At the r²SCAN+U+rVV10 level, monoclinic CuRbCl₃ (#15) shows an energy above hull (E_hull) of 0.0 meV per atom and a density ρ of 3.43 g/cm³. According to r²SCAN+rVV10, monoclinic ZnN₆ (#14) has a hole effective mass at 8° from the a axis of 1.7 m_e, an effective mass of holes at 8° to the ab-plane normal of 11 m_e and an effective hole mass parallel to b of 20 m_e. According to r²SCAN, cubic SnAg₂Ca (#225) has a real dielectric function ε1(633 nm) of -0.35 and an optical dielectric constant (imaginary part, 633 nm) of 36. At the r²SCAN level, tetragonal Ga₂ZnRh₃ (#123) shows an absorptive part of the interband relative permittivity at 3 eV of 13 and an absorptive part of the interband relative permittivity at 5 eV of 4.5.